Computed values

Within DFT (PBEsol), CaSnS2 (P4/nmm, #129) (relaxed from the Pmn2_1 phase) is found to have a total-energy difference E − E_P21/m of 0.00 meV per atom.